Formula & Space group & System & Method & Remark & Cleavage energy [J/m2] \\
\hline
SSe$_{3}$SnTa & Pm, monoclinic & free-standing 2D crystal, number of layers: 1 & r2SCAN+D3(BJ) & - & 0.34 \\
HoIS & Pmmn, orthorhombic & free-standing 2D crystal, number of layers: 1 & optPBE-vdW & doubtful: the cells may be in different spin or electronic states, so their differences needn't come from the stated change & 0.11 \\
RhTeBr & P21/m & sheet, 2 layers & HSE06+D3 & - & 0.27 \\
Ag$_{2}$Br$_{6}$Ru & R$\bar{3}$, rhombohedral & free-standing 2D crystal, thickness of 2 layers & r2SCAN+D3(BJ) & - & 0.28 \\
Bi2In2Sb2Te9 & Cm & sheet, 2 layers & r2SCAN+D3(BJ) & - & 0.32 \\
F$_{8}$Ge$_{2}$Sn & C2/m, monoclinic & free-standing 2D crystal, thickness of 3 layers & r2SCAN+rVV10 & - & 0.25 \\
InSb$_{2}$Se & R3m, rhombohedral & free-standing 2D crystal, number of layers: 1 & rVV10 & - & 0.62 \\
InSbTe$_{3}$ & Pnma, orthorhombic & free-standing 2D crystal, number of layers: 1 & r2SCAN+D3(BJ) & - & 0.32 \\
S$_{6}$TiZr$_{2}$ & C2/m, monoclinic & free-standing 2D crystal, thickness of 2 layers & rVV10 & - & 0.40 \\
ordered Mg$_{0.5}$Zn$_{0.5}$Sn$_{2}$O$_{3}$ & Cm, monoclinic & free-standing 2D crystal, number of layers: 1 & SevenNet-l3i5+D3(BJ) (machine-learned potential) & - & 0.30 \\
tin diselenide (SnSe$_{2}$) & R$\bar{3}$m, rhombohedral & free-standing 2D crystal, number of layers: 1 & r2SCAN+D3(BJ) & - & 0.27 \\
thallium(I) oxide (Tl$_{2}$O) & R$\bar{3}$m, rhombohedral & free-standing 2D crystal, thickness of 2 layers & DFT-LDA & - & 0.34 \\
ordered In$_{0.5}$Ga$_{0.5}$S$_{0.25}$Se$_{0.75}$ & Pm, monoclinic & free-standing 2D crystal, thickness of 2 layers & PET-OMat-S+D3(BJ) (machine-learned potential) & - & 0.30 \\
ZrTi2SnSe8 & P2/m & sheet, 2 layers & rev-vdW-DF2 & - & 0.37 \\
BBiCaS$_{4}$ & C2/m, monoclinic & free-standing 2D crystal, thickness of 2 layers & rVV10 & - & 0.46 \\
SbSe$_{2}$ & P$\bar{3}$m1, trigonal & free-standing 2D crystal, thickness of 5 layers & rVV10 & - & 0.53 \\